DFT results

Compound; Space group; Functional; Proportion of κ_lat carried by intermode tunnelling at 300 K calculated with r2SCAN+U [%]; r2SCAN+U average phonon linewidth-to-frequency ratio at 300 K [%]
tenorite (CuO); -; Boltzmann equation in r2SCAN+U; 0.00; 0.9
BiNiO4; I41md; Boltzmann equation in r2SCAN+U; 4; 1.6
CuMoO4-III; P-1; Boltzmann equation in r2SCAN+U; 7; 2.2